Q: What does DFT-PBEsol give for RbFe2Bi2 (I4/mmm, tetragonal) (spin-unpolarized)?
A: The lattice parameter a is 3.748 Å, the c-axis length is 17.41 Å, the mass density is 8.354 g/cc and the avg. NN distance r_NN is 2.803 Å.